First-principles data

* rutile TiO2 supercell (16 formula units) containing 1 oxygen vacancy and 2 Al substituting for Ti, lowest arrangement found, (100) film at 0% biaxial strain, space group Fmm2, the ideal rutile cell's axes, single domain at 0 K and fixed strain: DFT (LDA) (remark: the same calculation in r2SCAN+rVV10 missed its lab check; functionals give different space groups; r2SCAN+rVV10 missed a lab check of how strain shifts anatase's soft mode; undoped rutile TiO2 comes out much too soft) polarization induced by 1 MV/cm (normal to the film, in the softer sense) 6.77 μC/cm², energy density stored at 1 MV/cm (normal to the film, in the softer sense) 3.28 J/cm³
* CaTiO3 (perovskite), (001) film at -3% biaxial strain, space group Pm, pseudocubic axes a ≤ b, single domain at 0 K and fixed strain: r2SCAN+rVV10 with PBEsol's Born charges and ε∞ (remark: this method missed its lab check; the cell is polar, so this may be a frozen ferroelectric's response; r2SCAN+rVV10 missed a lab check of how strain shifts anatase's soft mode; r2SCAN+rVV10 overestimates undoped CaTiO3's permittivity) polarization induced by 1 MV/cm (normal to the film, in the softer sense) 4.21 μC/cm², energy density stored at 1 MV/cm (normal to the film, in the softer sense) 2.21 J/cm³
* rutile TiO2 with 2 Al for Ti and 1 O vacancy in 8 formula units, lowest arrangement found, (110) film at -1% biaxial strain, space group Cm, the ideal rutile cell's axes a ≤ b, single domain at 0 K and fixed strain: DFT (LDA) (remark: the same calculation in r2SCAN+rVV10 missed its lab check; r2SCAN+rVV10 missed a lab check of how strain shifts anatase's soft mode; undoped rutile TiO2 comes out much too soft) polarization induced by 1 MV/cm (normal to the film, in the softer sense) 2.69 μC/cm², energy density stored at 1 MV/cm (normal to the film, in the softer sense) 1.39 J/cm³
* perovskite (SrTiO3)_8 containing 4 substitutional Ba at Sr positions, one quasi-random cell, (001) film at 0% biaxial strain, space group Cc, pseudocubic axes a ≤ b, single domain at 0 K and fixed strain: r2SCAN+rVV10 with PBEsol's Born charges and ε∞ (remark: this method missed its lab check; for one orientation of the dopants; seems to include a switch that may be irreversible; the cell is polar, so this may be a frozen ferroelectric's response; r2SCAN+rVV10 missed a lab check of how strain shifts anatase's soft mode; omits the quantum motion that keeps real SrTiO3 non-polar) polarization induced by 1 MV/cm (normal to the film, in the softer sense) 41.84 μC/cm², energy density stored at 1 MV/cm (normal to the film, in the softer sense) 3.81 J/cm³
* Hf-substituted rutile TiO2 (1 Hf_Ti per 8-f.u. cell), (101)-oriented film, in-plane lattice fixed to that of MoO2, space group P1, axes as in undistorted rutile, single-domain state at 0 K, strain held fixed: r2SCAN+rVV10 with PBEsol's Born charges and ε∞ (remark: this method missed its lab check; for one orientation of the dopants; the cell is polar, so this may be a frozen ferroelectric's response; r2SCAN+rVV10 missed a lab check of how strain shifts anatase's soft mode; undoped rutile TiO2 comes out much too soft) polarization induced by 1 MV/cm (normal to the film, in the softer sense) 14.75 μC/cm², energy density stored at 1 MV/cm (normal to the film, in the softer sense) 6.19 J/cm³
* 4-formula-unit SrTiO3 perovskite supercell with 1 La substituted for Sr and 1 Al for Ti, lowest-energy configuration sampled, (001) thin film at -3% biaxial epitaxial strain, space group P2, a ≤ b in pseudocubic notation, monodomain at 0 K and constant strain: DFT (PBEsol) (remark: the same calculation in r2SCAN+rVV10 missed its lab check; for one orientation of the dopants; r2SCAN+rVV10 missed a lab check of how strain shifts anatase's soft mode; omits the quantum motion that keeps real SrTiO3 non-polar) polarization induced by 1 MV/cm (normal to the film, in the softer sense) 9.65 μC/cm², energy density stored at 1 MV/cm (normal to the film, in the softer sense) 4.28 J/cm³
* Si-substituted rutile TiO2 (1 Si_Ti per 8-f.u. cell), (110) film at +2% biaxial strain, space group P1, the ideal rutile cell's axes a ≤ b, single domain at 0 K and fixed strain: DFT (LDA) (remark: the same calculation in r2SCAN+rVV10 missed its lab check; functionals disagree on how polar it is; for one orientation of the dopants; seems to include a switch that may be irreversible; the cell is polar, so this may be a frozen ferroelectric's response; r2SCAN+rVV10 missed a lab check of how strain shifts anatase's soft mode; undoped rutile TiO2 comes out much too soft) polarization induced by 1 MV/cm (normal to the film, in the softer sense) 16.71 μC/cm², energy density stored at 1 MV/cm (normal to the film, in the softer sense) 3.50 J/cm³
* rutile TiO2 supercell (8 formula units) containing 1 oxygen vacancy and 2 Al substituting for Ti, lowest arrangement found, (110) film strained 50% of the way to the lattice of RuO2, space group Cm, the ideal rutile cell's axes a ≤ b, single domain at 0 K and fixed strain: r2SCAN+rVV10 with PBEsol's Born charges and ε∞ (remark: this method missed its lab check; r2SCAN+rVV10 missed a lab check of how strain shifts anatase's soft mode; undoped rutile TiO2 comes out much too soft) polarization induced by 1 MV/cm (normal to the film, in the softer sense) 2.90 μC/cm², energy density stored at 1 MV/cm (normal to the film, in the softer sense) 1.48 J/cm³
* perovskite BaTiO3, (001) film clamped to the lattice of SrMoO3, space group Cm, pseudocubic axes a ≤ b, single domain at 0 K and fixed strain: r2SCAN+rVV10 with PBEsol's Born charges and ε∞ (remark: this method missed its lab check; the cell is polar, so this may be a frozen ferroelectric's response; r2SCAN+rVV10 missed a lab check of how strain shifts anatase's soft mode) polarization induced by 1 MV/cm (normal to the film, in the softer sense) 2.49 μC/cm², energy density stored at 1 MV/cm (normal to the film, in the softer sense) 1.25 J/cm³
* perovskite SrTiO3 with 4 Ca for Sr in 8 formula units, one quasi-random cell, (110) film at +2% biaxial strain, space group P1, pseudocubic axes a ≤ b, single domain at 0 K and fixed strain: DFT (LDA) (remark: the same calculation in r2SCAN+rVV10 missed its lab check; the perovskite cell's tilts and polarity may come from its cation order; for one orientation of the dopants; the field probably drives it into or near another form; the cell is polar, so this may be a frozen ferroelectric's response; r2SCAN+rVV10 missed a lab check of how strain shifts anatase's soft mode; omits the quantum motion that keeps real SrTiO3 non-polar) polarization induced by 1 MV/cm (normal to the film, in the softer sense) 16.55 μC/cm², energy density stored at 1 MV/cm (normal to the film, in the softer sense) 10.10 J/cm³
* rutile TiO2 supercell (8 formula units) containing 1 oxygen vacancy and 2 La substituting for Ti, lowest-energy configuration sampled, (001) thin film at -2% biaxial epitaxial strain, space group P1, axes referred to ideal rutile with a ≤ b, monodomain at 0 K and constant strain: DFT (LDA) (remark: the same calculation in r2SCAN+rVV10 missed its lab check; the rutile cell is partly reconstructed; r2SCAN+rVV10 missed a lab check of how strain shifts anatase's soft mode; undoped rutile TiO2 comes out much too soft) polarization induced by 1 MV/cm (normal to the film, in the softer sense) 2.04 μC/cm², energy density stored at 1 MV/cm (normal to the film, in the softer sense) 1.02 J/cm³
* rutile-structured TiO2 with Ti-site co-substitution of 1 Al and 1 Ta per 8-f.u. supercell, lowest-energy configuration found, (110) film under 0% biaxial strain, space group Cm, ideal rutile axes with a ≤ b, single domain at 0 K and constant strain: DFT (PBEsol) (remark: the same calculation in r2SCAN+rVV10 missed its lab check; for one orientation of the dopants; the cell is polar, so this may be a frozen ferroelectric's response; r2SCAN+rVV10 missed a lab check of how strain shifts anatase's soft mode; undoped rutile TiO2 comes out much too soft) polarization induced by 1 MV/cm (normal to the film, in the softer sense) 14.78 μC/cm², energy density stored at 1 MV/cm (normal to the film, in the softer sense) 8.18 J/cm³
* Ge-substituted rutile TiO2 (1 Ge_Ti per 8-f.u. cell), (101)-oriented film, in-plane lattice fixed to that of SnO2, space group P1, axes as in undistorted rutile, single-domain state at 0 K, strain held fixed: DFT (LDA) (remark: the same calculation in r2SCAN+rVV10 missed its lab check; the cell is polar, so this may be a frozen ferroelectric's response; r2SCAN+rVV10 missed a lab check of how strain shifts anatase's soft mode; undoped rutile TiO2 comes out much too soft) polarization induced by 1 MV/cm (normal to the film, in the softer sense) 6.35 μC/cm², energy density stored at 1 MV/cm (normal to the film, in the softer sense) 3.20 J/cm³
* perovskite SrTiO3, (111) film at +1% biaxial strain, space group Cc, pseudocubic axes a ≤ b ≤ c, single domain at 0 K and fixed strain: DFT (LDA) (remark: the same calculation in r2SCAN+rVV10 missed its lab check; functionals disagree on how polar it is; seems to include a switch that may be irreversible; the cell is polar, so this may be a frozen ferroelectric's response; r2SCAN+rVV10 missed a lab check of how strain shifts anatase's soft mode; omits the quantum motion that keeps real SrTiO3 non-polar) polarization induced by 1 MV/cm (normal to the film, in the softer sense) 30.54 μC/cm², energy density stored at 1 MV/cm (normal to the film, in the softer sense) 5.29 J/cm³
* rs-MgO (16-f.u. supercell, 2 Mg replaced with Be), one quasi-random cell, (001) film at 0% biaxial strain, space group Cm, pseudocubic axes a ≤ b, single domain at 0 K and fixed strain: r2SCAN+rVV10 with PBEsol's Born charges and ε∞ (remark: not checked against measurements; r2SCAN+rVV10 missed a lab check of how strain shifts anatase's soft mode; r2SCAN+rVV10 misses the rise in permittivity seen in real (Be,Mg)O films) polarization induced by 1 MV/cm (normal to the film, in the softer sense) 0.75 μC/cm², energy density stored at 1 MV/cm (normal to the film, in the softer sense) 0.38 J/cm³
* rock-salt MgO with 4 Be for Mg in 16 formula units, one quasi-random cell, (001) film clamped to the lattice of TiN, space group P1, pseudocubic axes a ≤ b, single domain at 0 K and fixed strain: r2SCAN+rVV10 with PBEsol's Born charges and ε∞ (remark: not checked against measurements; r2SCAN+rVV10 missed a lab check of how strain shifts anatase's soft mode; r2SCAN+rVV10 misses the rise in permittivity seen in real (Be,Mg)O films) polarization induced by 1 MV/cm (normal to the film, in the softer sense) 0.70 μC/cm², energy density stored at 1 MV/cm (normal to the film, in the softer sense) 0.35 J/cm³
* rutile TiO2 supercell (8 formula units) containing 1 oxygen vacancy and 2 Y substituting for Ti, film orientation: (110), biaxial strain: +2%, configuration: lowest-energy found, space group: Imm2, axes: ideal rutile (a ≤ b), single domain, T: 0 K, strain fixed: r2SCAN+rVV10 with PBEsol's Born charges and ε∞ (remark: this method missed its lab check; for one orientation of the dopants; r2SCAN+rVV10 missed a lab check of how strain shifts anatase's soft mode; undoped rutile TiO2 comes out much too soft) polarization induced by 1 MV/cm (normal to the film, in the softer sense) 1.15 μC/cm², energy density stored at 1 MV/cm (normal to the film, in the softer sense) 0.57 J/cm³
* rs-MgO (16-f.u. supercell, 1 Mg replaced with Be), (111) film clamped to the lattice of VN, space group Cm, pseudocubic axes a ≤ b ≤ c, single domain at 0 K and fixed strain: DFT (PBEsol) (remark: not checked against measurements; r2SCAN+rVV10 missed a lab check of how strain shifts anatase's soft mode; r2SCAN+rVV10 misses the rise in permittivity seen in real (Be,Mg)O films) polarization induced by 1 MV/cm (normal to the film, in the softer sense) 0.85 μC/cm², energy density stored at 1 MV/cm (normal to the film, in the softer sense) 0.43 J/cm³
* rutile TiO2 supercell (8 formula units) containing 1 oxygen vacancy and 2 Ga substituting for Ti, lowest-energy config. found, (110) film strained to match RuO2, s.g. P1, ideal rutile axes a ≤ b, monodomain, 0 K, const. strain: DFT (PBEsol) (remark: the same calculation in r2SCAN+rVV10 missed its lab check; for one orientation of the dopants; the cell is polar, so this may be a frozen ferroelectric's response; r2SCAN+rVV10 missed a lab check of how strain shifts anatase's soft mode; undoped rutile TiO2 comes out much too soft) polarization induced by 1 MV/cm (normal to the film, in the softer sense) 9.84 μC/cm², energy density stored at 1 MV/cm (normal to the film, in the softer sense) 5.54 J/cm³
* rutile TiO2 supercell (8 formula units) containing 1 oxygen vacancy and 2 Al substituting for Ti, lowest arrangement found, (110) film strained 50% of the way to the lattice of MoO2, space group Cm, the ideal rutile cell's axes a ≤ b, single domain at 0 K and fixed strain: DFT (PBEsol) (remark: the same calculation in r2SCAN+rVV10 missed its lab check; the cell is polar, so this may be a frozen ferroelectric's response; r2SCAN+rVV10 missed a lab check of how strain shifts anatase's soft mode; undoped rutile TiO2 comes out much too soft) polarization induced by 1 MV/cm (normal to the film, in the softer sense) 3.35 μC/cm², energy density stored at 1 MV/cm (normal to the film, in the softer sense) 1.77 J/cm³
* Hf-substituted rutile TiO2 (1 Hf_Ti per 8-f.u. cell), (110) film clamped to the lattice of RuO2, space group P1, the ideal rutile cell's axes a ≤ b, single domain at 0 K and fixed strain: DFT (PBEsol) (remark: the same calculation in r2SCAN+rVV10 missed its lab check; functionals disagree on how polar it is; for one orientation of the dopants; seems to include a switch that may be irreversible; the cell is polar, so this may be a frozen ferroelectric's response; r2SCAN+rVV10 missed a lab check of how strain shifts anatase's soft mode; undoped rutile TiO2 comes out much too soft) polarization induced by 1 MV/cm (normal to the film, in the softer sense) 34.58 μC/cm², energy density stored at 1 MV/cm (normal to the film, in the softer sense) 7.67 J/cm³
* rutile-type TiO2 with 1 Al on the Ti sublattice and 1 F on the O sublattice per 8-formula-unit cell, lowest in energy of the configurations sampled, (110) film fully strained on RuO2, Cm structure, undistorted rutile axes a ≤ b, monodomain at 0 K with strain held fixed: DFT (LDA) (remark: the same calculation in r2SCAN+rVV10 missed its lab check; the cell is polar, so this may be a frozen ferroelectric's response; r2SCAN+rVV10 missed a lab check of how strain shifts anatase's soft mode; undoped rutile TiO2 comes out much too soft) polarization induced by 1 MV/cm (normal to the film, in the softer sense) 14.88 μC/cm², energy density stored at 1 MV/cm (normal to the film, in the softer sense) 6.61 J/cm³
* perovskite SrTiO3 with 1 Hf for Ti in 4 formula units, (001) film at -2% biaxial strain, space group P4, pseudocubic axes a ≤ b, single domain at 0 K and fixed strain: DFT (PBEsol) (remark: the same calculation in r2SCAN+rVV10 missed its lab check; for one orientation of the dopants; the cell is polar, so this may be a frozen ferroelectric's response; r2SCAN+rVV10 missed a lab check of how strain shifts anatase's soft mode; omits the quantum motion that keeps real SrTiO3 non-polar) polarization induced by 1 MV/cm (normal to the film, in the softer sense) 3.71 μC/cm², energy density stored at 1 MV/cm (normal to the film, in the softer sense) 1.87 J/cm³